First-principles data

Crystal  Space group  Case  Method  Remark  Result
adsorbed Al(C$_2$H$_5$)$_3$ splitting into adsorbed Al(C$_2$H$_5$)$_2$ and C$_2$H$_5$ on Al/Ni-terminated NiAl(110) predosed with 1.2 iPr-dad per nm²  -  1.64 nm² cell, iPr-dad: 1,4-diisopropyl-1,4-diazabutadiene  rev-vdW-DF2  this method missed its lab check on clean surfaces' barriers; no saddle, and the path may rise further  energy of the proposed path's top above the adsorbed reactant 0.13 eV; energy of the proposed path's top relative to the gas-phase reactant -1.06 eV
CH2C(C)CC adsorbed on Al/Ru-terminated RuAl(110)  -  -  RPBE//rev-vdW-DF2  the same calculation in rev-vdW-DF2 missed its lab check  formation energy (against CH4(g) and H2(g)) 7.83 eV
AlIr  No. 221  vacancy-mediated Mg diffusion, substituting for Ir, as a complex with a vacant Ir site  PBEsol on r2SCAN geometries  not checked against measurements; an upper bound; activation energies built on it missed their lab check  migration barrier (in all three dimensions) 4.88 eV; top of the highest hop in which the guest moves (above the lowest guest-vacancy pair) 1.49 eV
adlayer of CuCp on Al/Cu-terminated η2-CuAl(001) (axes b < c < a)  -  cell cross-section 1.48 nm^2  rev-vdW-DF2  -  work function (2.7 per nm²) 3.97 eV; mean Bader charge per adsorbate (2.7 per nm²) -0.82 e; work function (3.4 per nm²) 4.04 eV; mean Bader charge per adsorbate (3.4 per nm²) -0.74 e; work function (4.1 per nm²) 4.28 eV; mean Bader charge per adsorbate (4.1 per nm²) -0.70 e
hydrogen-passivated Si(100)-2×1 surface with one H bonded to each dimer Si atom  -  reaction Si-H* + P(NMe2)3 → Si-P(NMe2)2* + HNMe2 (ligand exchange on a hydrogen-ended surface), slab area 1.18 nm² per cell  rev-vdW-DF2//r2SCAN+rVV10  not checked against measurements  adsorption energy before reaction (negative if bound) -0.53 eV; reaction energy (from the separated reactants to the separated products) -0.37 eV; reaction energy (from the separated reactants to the separated products, at the best site found) -0.49 eV
Ga-Zn-O in the amorphous phase (Ga:Zn at. ratio 5:1)  -  O atom (neighbours Ga at 1.81 Å (which has 4 O), Ga at 1.96 Å (5 O), Ga at 2.00 Å (5 O)), defect-free, melt-quenched sample 6, broadened by 1 eV, energy scale aligned to the experimental peak of ZnO  r2SCAN with half a core hole  not checked against measurements; a learned potential made the glass  peak cross-section of the O K-edge absorption (1st of 2 peaks) 1.43 Mb; peak cross-section of the O K-edge absorption (2nd of 2 peaks) 0.92 Mb
cadmium(II) telluride  -  Bi replacing Cd (BiCd), minimum-energy configuration at every charge state  HSE06  not checked against measurements  relaxation volume (charge +1, Fermi level at the valence band top) 23.5 Å³; relaxation volume (charge +1, Fermi level at the conduction band bottom) 37.2 Å³; slope of the formation energy with tensile biaxial strain in the (001) plane (charge +1, Fermi level at the valence band top) -41 meV/%; slope of the formation energy with tensile strain under uniaxial stress along [110] (charge +1, Fermi level at the valence band top) -20 meV/%
4H-SiC(000$\bar{1}$)–H (one H per topmost C) after Cl substitution at 6.1 sites per nm²  -  reaction H(surface) + 1/2 Cl2(g) → Cl(surface) + 1/2 H2(g), 0.98 nm^2 surface supercell  HSE06//r2SCAN+rVV10  r2SCAN+rVV10 missed its lab check on metals; on the hexagonally stacked one of this polytype's two terraces  mean reaction energy (from zero up to this coverage) 0.23 eV
wurtzite CdSe (P63mc) with I on 2.78% of the Se sites (4.9×10²⁰ cm⁻³)  -  periodic array of neutral dopants, at the undoped r2SCAN+rVV10 lattice, no spin-orbit coupling  LAK on r2SCAN geometries  not checked against measurements  shift of the valence band edge on doping (aligned at the host's cores) -0.027 eV; spectral weight kept by the valence band edge 96 %; share of the valence band edge on I 0.6 %; shift of the conduction band edge on doping (aligned at the host's cores) -0.015 eV; spectral weight kept by the conduction band edge 99 %; share of the conduction band edge on I 0.8 %
hexagonal La2O3  P-3m1  Hf on La's site next to Zr on La's site, charge +1, spin 1/2, about Cs symmetry, nucleus: La with 7 O at 2.36 to 2.79 Å, 6.49 Å from the atom with the most spin, mean of 2 alike  HSE06  this charge is never the stable one; the isotropic part lacks core polarization  principal ¹³⁹La hyperfine value (smallest in size) 13.7 MHz; principal ¹³⁹La hyperfine value (middle in size) 14.3 MHz; principal ¹³⁹La hyperfine value (largest in size) 14.7 MHz
alpha-aluminum(III) oxide  -  defect pair of Ga replacing Al and Mg replacing Al (GaAl–MgAl), charge +2, spin 3/2, about C1 symmetry, nucleus: Al with 6 O at 1.83 to 2.00 Å, 2.0 Å from the atom with the most spin  HSE06  -  quadrupole coupling eQVzz/h of ²⁷Al 6.02 MHz; field-gradient asymmetry η 0.02; net spin on the atom (in its Voronoi cell) -0.016 electrons; net s spin on the atom (in its PAW sphere) -0.005 electrons; net p spin on the atom (in its PAW sphere) -0.009 electrons; net d spin on the atom (in its PAW sphere) -0.004 electrons
bare Cu2O(111)  -  O atom (bonded to C, and to 2 Cu of the surface) of intact adsorbed Mo(CO)6, coverage 0.81 per nm²  r2SCAN ΔSCF on r2SCAN+rVV10 geometries  its lab check passed, but had no case like this; another termination may be more stable; the surface is metastable, as it has a lower form; partly dissociated, with a bond stretched by over 18%; includes a rearrangement of the slab; a bond of the surface opens  initial-state part of the O 1s shift (relative to the substrate's own line) 0.11 eV
α-cristobalite SiO2(101) with 4.9 F per nm², then modified (O replaced by 2 F: 0.6 per nm²)  -  recoil ejection of Si from the surface, kick along the outward normal to the Si atom and not to its ligands, which has 2 Si-O and 2 Si-F bonds to the surface or its ligands and lies 1.00 Å below the highest atom, 1.63 nm² cell at 0 K, one trajectory after a recoil of 20.26 eV  r2SCAN molecular dynamics  -  gain in potential energy (at 11.41 fs) 8.55 eV; gain in potential energy (at 25.78 fs) 14.35 eV; gain in potential energy (at 42.79 fs) 16.11 eV; gain in potential energy (at 61.05 fs) 16.71 eV; gain in potential energy (at 80.34 fs) 14.46 eV
the aqueous cleavage of the Si-N bond of Si(NHSiH3)F2-NHSiH3 (a cluster model of silicon nitride) by H3PO4 with H3O⁺  -  3 further explicit waters, etchant at 1 mol/L, its parts already together, an alternative to the lowest path found, associative path  ωB97M-V/SMD//B3LYP-D4  this method missed its lab check; ωB97M-V's Si-N barriers are far below those from measured etch rates  Gibbs energy barrier at 25 °C (largest rise from the reactants or any minimum reached first) 54.9 kJ/mol
reaction Ni(CO)4* → Ni(CO)3* + CO* on Ni-terminated δ-Ni2Si(100) (axes b < a < c) precovered with 22.9 Ni per nm²  -  cell cross-section 1.05 nm^2  harmonic transition-state theory on r2SCAN+rVV10//rev-vdW-DF2  the same calculation in rev-vdW-DF2 missed its lab check on clean surfaces' barriers; may include the slab's own magnetism; may be too fast, as any rise to the separated fragments isn't counted  log10 of the reaction probability per collision from the gas (300 °C) 0.0
pristine Al(111) slab  -  band of the bend of CH bonded to two C and Ru (mixed with the C-C stretch of CH bonded to two C and Ru; the highest in wavenumber of 6 such; 2 modes per cell) at the reacting site after the step RuCp2 → Ru(C5H5)* + C5H5*, supercell cross-section 1.1 nm²  r2SCAN+rVV10  the product may have lower forms  share of the named motion in the band 53 %
gaseous MnBr(CO)  -  name: bromo(carbonyl)manganese  binary-encounter-Bethe (BEB) theory on G0W0 levels//ωB97X-D3(BJ)  not checked against measurements  electron-impact ionization rate coefficient (Maxwellian electrons, kT = 2 eV) 4.9e-16 m³/s; electron-impact ionization rate coefficient (Maxwellian electrons, kT = 3 eV) 3.3e-15 m³/s; electron-impact ionization rate coefficient (Maxwellian electrons, kT = 5 eV) 1.8e-14 m³/s; electron-impact ionization rate coefficient (Maxwellian electrons, kT = 10 eV) 8.3e-14 m³/s
amorphous InGaZnO_x (In/Ga/Zn molar ratio 10/1/1)  -  In atom (neighbours O at 2.06, 2.07, 2.12, 2.16 and 2.17 Å; nearest metal In at 3.14 Å; 4.66 Å from the defect) at an O vacancy holding one H (charge 0; as H on metal; the missing O was bonded to 3 In and 1 Ga; nearest metals Ga at 1.8 Å, In at 2.3 Å, In at 2.5 Å, In at 2.8 Å and In at 3.5 Å)  r2SCAN  not checked against measurements; a learned potential made the glass; it may ionize in a larger cell; this method's Ga and In couplings were 30 to 70% too small in two measured radicals; the isotropic part lacks core polarization; this form is never the stable one in HSE06  isotropic ¹¹⁵In hyperfine coupling 102 MHz; principal ¹¹⁵In hyperfine value (smallest in size) 98.0 MHz; principal ¹¹⁵In hyperfine value (middle in size) 99.0 MHz; principal ¹¹⁵In hyperfine value (largest in size) 110 MHz
Ga-Zn-O in the amorphous phase (Ga:Zn at. ratio 1:1)  -  Zn atom (bonded to 4 O; 3.58 Å from the defect) at an O vacancy holding one H (charge -1; as H on metal; the missing O was bonded to 2 Ga and 1 Zn; nearest metals Ga at 1.4 Å, Ga at 2.0 Å, Zn at 2.0 Å, Ga at 3.3 Å and Ga at 3.5 Å)  r2SCAN  not checked against measurements; a learned potential made the glass; metals trap two of the electrons; includes a lasting rearrangement of the glass; without the cell's charged background, about 0.2 eV higher per unit of positive charge; with the core hole its sign may differ  initial-state Zn 1s binding-energy shift (relative to its element's mean in the defect-free film) -0.62 eV; initial-state Zn 1s binding-energy shift (relative to the same atom without the defect) -0.21 eV
zircon-type ZrSiO$_4$  -  defect pair of Y replacing Zr and an O vacancy defect (YZr–VO), charge -1, atom: Si with 3 O at 1.67 to 1.69 Å, 1.4 Å from the defect  r2SCAN  the vacancy's electrons may be shared out unevenly  Bader charge of Si (ground state) 1.86 e; change in the Bader charge of Si (from the perfect crystal) -1.33 e
Si diffusion in bulk Ru  -  -  RPBE  the same calculation in r2SCAN missed its lab check  activation energy including any defect formation 4.01 eV
stepped Rh(211) with one Rh atom at a depth of 2.2 Å replaced by Nb  -  -  BEEF-vdW on rescaled rev-vdW-DF2 geometries  the same calculation in rev-vdW-DF2 missed its lab check on pure metals  substitution energy (Nb taken from solid Nb, Rh returned to solid Rh) -2.11 eV; segregation energy (from the like site 4.5 Å deep, negative if this site is favored) -0.44 eV
cubic Y2O3  Ia-3  Al on Y's site next to F on O's site, charge +1, on the Y site with 6 O at 2.25 to 2.33 Å, atom: Al with 4 O at 1.82 to 1.88 Å, part of the defect  HSE06 ΔSCF on r2SCAN geometries  such values missed their lab check, which had only other elements  core-level Al 2p binding-energy shift (relative to Al on Y's site at charge 0) 0.19 eV
amorphous HfO2 with 6.7 OH per nm²  -  O atom (in C4H10AlO; bonded to C and Al, and to Hf of the surface) of the adsorbed product of the step O-H* + AlMe2(OiPr) → O-AlMe(OiPr)* + CH4, coverage 0.84 per nm²  PBEsol ΔSCF on r2SCAN+rVV10 geometries  its lab check passed, but had no case like this; one small patch, and a learned potential made the glass; the product may have lower forms  core-level O 1s binding energy (from the vacuum level of the adsorbate-free surface, calibrated to one measured line) 536.36 eV; core-level O 1s binding-energy shift (relative to the substrate's own line) 1.84 eV